Computed values

Q: What does harmonic transition-state theory on rev-vdW-DF2 give for the reaction CHCO* → CHC* + O* on W(110) (remark: this method missed its lab check on barriers)?
A: The lg(k<sub>fwd</sub>/s⁻¹) at 200 °C is 5.1, the lg(k<sub>fwd</sub>/s⁻¹) at 300 °C is 6.5, the lg(k<sub>fwd</sub>/s⁻¹) at 400 °C is 7.4 and the log10 of the reverse rate constant in s⁻¹ at 300 °C, per site at unit coverages is -11.5.

Task: estimate the LC-ωPBE + transition-state theory with a kT/h prefactor result for a Si dangling bond (backed by two Si and one O) near the interface of Al2O3 on Si(001) (0.6 Å into the Si from interface 2, the lower (001) face of Si against Al2O3, total charge 0, reaction: Si• + H2 → Si-H + H) (remark: one path at one site in one model; the released atom ends up bonded, not free; the same calculation in HSE06 missed its lab check).
Answer: lg(k<sub>f</sub>/s⁻¹), ZPE-corrected, at 125 °C 3.1 and lg(k<sub>f</sub>/s⁻¹), ZPE-corrected, at 400 °C 7.3

Q: What does r2SCAN with a full core hole give for an O atom (neighbours Zn at 2.02 Å (which has 4 O), In at 2.04 Å (5 O), Zn at 2.11 Å (5 O), In at 2.12 Å (6 O)) in non-crystalline In–Ga–Zn oxide with [In]:[Ga]:[Zn] = 4:2:3 (defect-free quenched configuration #1, spectral broadening 1 eV, measured ZnO peak used as the energy calibration standard) (remark: not checked against measurements; a learned potential made the glass)?
A: The O K-edge XAS peak cross-section (1st of 5 peaks) is 0.74 Mb, the O K-edge XAS peak cross-section (peak 2 of 5) is 0.63 Mb, the maximum cross-section of the 3rd of 5 peaks in the O K-edge absorption spectrum is 0.93 Mb, the O K-edge XAS peak cross-section (peak 4 of 5) is 0.86 Mb and the O K-edge XAS peak cross-section (peak 5 of 5) is 0.35 Mb.

Q: What does r2SCAN + T-matrix and Boltzmann transport give for Sb on Ga's site in zinc-blende GaP in F-43m (charge +2, no free-carrier scattering, 1e20 defects/cm³) (remark: this method missed its lab check on dopants that give free carriers)?
A: The average inverse relaxation time for phonon-defect scattering at 0.5 THz (mass term only) is 0.0053 ns⁻¹, the average inverse relaxation time for phonon-defect scattering at 1 THz (mass term only) is 0.11 ns⁻¹, the average inverse relaxation time for phonon-defect scattering at 1.5 THz (mass term only) is 0.83 ns⁻¹, the average inverse relaxation time for phonon-defect scattering at 2 THz (mass term only) is 6.2 ns⁻¹ and the average inverse relaxation time for phonon-defect scattering at 3 THz (mass term only) is 34 ns⁻¹.

Task: estimate the RPBE result for an Ag adatom on Ag(111) (remark: the same calculation in r2SCAN+rVV10 missed its lab check on metal adatoms).
Answer: E<sub>ads</sub> (vs. isolated atom, negative = bound) -1.540 eV

Q: What does r2SCAN+SOC + Boltzmann transport with a constant mean free path give for Mg3Au in P63/mmc (r2SCAN structure) (remark: the same calculation in r2SCAN missed its lab check)?
A: The apparent carrier concentration from the magnitude of the mean Hall coefficient at 295 K is 2.37 ×10²² cm⁻³ and the Hall mobility μ<sub>H</sub> at 295 K per nanometer of mean free path is 1.66 cm2/V·s.

Task: estimate the r²SCAN result for N_O in amorphous In-Ga-Zn-O (In:Ga:Zn = 1:4:1) (oxygen position formerly bound to gallium (1.91 Å), zinc (1.92 Å) and indium (2.44 Å)) (remark: a learned potential made the glass; not checked against measurements, and a related check on crystals missed; one site in one model).
Answer: (+/-) transition level above the valence band 1.12 eV

Q: What does r²SCAN give for the O atom (of those within 4 Å) whose 1s level changes most at an O vacancy (charge +2) in a-In-Ga-O (cation ratio In:Ga = 2:1) (remark: such values missed their lab check; a learned potential made the glass; some sites aren't minima in HSE06; some sites include a lasting rearrangement of the glass)?
A: The mean absolute ¹⁷O NQCC (C_Q) of 7 oxygen sites is 3.84 MHz, the minimum magnitude of the ¹⁷O quadrupolar coupling constant C_Q over 7 sites is 2.45 MHz, the largest absolute ¹⁷O NQCC (C_Q) of 7 oxygen sites is 5.99 MHz and the SD (1σ) of abs(C_Q) for ¹⁷O over 7 sites is 1.34 MHz.

Q: What does r²SCAN give for wz-AlN:Mg,Ti with 16.7% Mg and 16.7% Ti as percentages of all cation sites ((0001) monodomain film, in-plane biaxial strain -3%, a single quasi-random Al<sub>32</sub>Mg<sub>8</sub>Ti<sub>8</sub>N<sub>48</sub> configuration) (remark: not checked against measurements)?
A: The piezoelectric modulus e<sub>33</sub> is 1.04 C/m², the piezoelectric modulus e<sub>31</sub> is -0.70 C/m², the piezoelectric modulus e<sub>15</sub> is -0.43 C/m² and the clamped-film piezoelectric coefficient e<sub>31</sub>,f is -1.07 C/m².

Q: What does HSE06 ΔSCF on r2SCAN geometries give for an In atom (neighbours O at 2.07, 2.12, 2.12 and 2.28 Å; H at 1.98 and 2.10 Å; nearest metal Zn at 3.14 Å; 1.98 Å from the defect) at an O vacancy holding two H (charge 0; as two H on metals; the missing O was bonded to 3 In; nearest metals In at 2.0 Å, In at 2.1 Å, In at 2.3 Å, In at 2.8 Å and In at 3.3 Å) in a-In-Zn-O (cation ratio In:Zn = 5:1) (remark: not checked against measurements; a learned potential made the glass)?
A: The ΔE<sub>B</sub>(In 3d) with respect to the pristine-film In average is 0.29 eV.

Task: estimate the rev-vdW-DF2 result for the dissociation of adsorbed O<sub>2</sub> into 2 O adatoms on Ru(0001) at an acetylacetonate coverage of 1.9 nm⁻² (1.59 nm² cell, acac: acetylacetonate) (remark: this method missed its lab check on clean surfaces' barriers; any barrier to entering the layer is left out; no saddle, as the path falls straight to the products).
Answer: apparent barrier along the proposed path, referenced to the gas-phase reactant -2.28 eV

Task: estimate the optB88-vdW//r2SCAN+rVV10 result for the reaction Mo-[C3H7Si]* + MoCl5 → Mo-MoCl4* + [C3H7Si]Cl at a full inhibitor layer of trichloro(propyl)silane (bound by Si(nPr)Cl3 → SiC3H7* + 3 Cl*; 2.0 per nm²) on bare Mo(110) surface (in-plane cell area 1.54 nm²) (remark: not checked against measurements; a higher saddle may lie on the way; from a constrained structure, not a true saddle).
Answer: transition-state level, with the zero of energy at the separated reactants -0.45 eV and reaction barrier from the adsorbed state 1.40 eV

Q: What does HSE06 (relaxed in HSE06) give for amorphous gallium zinc oxide (Ga:Zn = 5:1) with self-trapped holes forming a peroxide defect of charge +2 (on atoms within a few Å of an O site at the VBM, initially bonded to Ga (1.88 Å), Ga (1.91 Å) and Zn (1.92 Å)) (remark: a learned potential made the glass; not checked against measurements, and a related check on crystals missed; one site in one model)?
A: The effective two-electron correlation energy (U_eff) is -0.43 eV.

Task: estimate the LDA result for the polar Pca2₁ phase of Hf<sub>0.5</sub>Zr<sub>0.5</sub>O<sub>2</sub> with 6.25 cat.% Te (zero stress, one Hf<sub>15</sub>Zr<sub>15</sub>Te<sub>2</sub>O<sub>64</sub> special quasirandom structure (SQS)).
Answer: average low-frequency dielectric constant at constant strain 24.1, ε<sub>11</sub>^S (static, a = long axis) 22.1, ε<sub>b</sub> at fixed strain (static) 26.5 and clamped static relative permittivity along the polar axis c 23.6

Q: What does DD-RSH-CAM give for Ta<sub>i</sub> in 2H-tungsten disulfide (remark: a lower state may be missing; a further charge may be stable; this method missed its lab check)?
A: The highest stable charge q is 2 e and the minimum stable charge state is -1 e.

Task: estimate the HSE06 on r2SCAN geometries result for a Ga atom (neighbours O at 1.80, 1.83 and 1.89 Å; nearest metal Ga at 3.17 Å; 1.89 Å from the defect) with the most spin in its sphere at an O vacancy (charge +1; the missing O was bonded to 2 Ga and 1 Zn; nearest metals Ga at 1.9 Å, Zn at 2.0 Å, Ga at 2.2 Å, Ga at 3.7 Å and Zn at 3.9 Å) in non-crystalline In–Ga–Zn oxide with [In]:[Ga]:[Zn] = 1:3:2 (remark: a learned potential made the glass; this form is never the stable one in HSE06).
Answer: N<sub>s</sub>↑ − N<sub>s</sub>↓ in the atom's PAW sphere 0.048 electrons, l = 1 projected spin population in the atom's PAW augmentation sphere 0.076 electrons and l = 2 spin population in the atom's PAW augmentation sphere 0.010 electrons